Calculated properties

Task: estimate the DFT-PBEsol result for monoclinic LiBO₂ [P2₁/c, No. 14].
Answer: shortest distance from B to its first shell of neighbours 1.332 Å and longest distance from B to its first shell of neighbours 1.412 Å

Task: estimate the DFT-PBE result for monoclinic CoFe₃B₄ (cobalt iron boride) [Pm, No. 6].
Answer: shortest distance from B to its first shell of neighbours 1.797 Å and longest distance from B to its first shell of neighbours 1.805 Å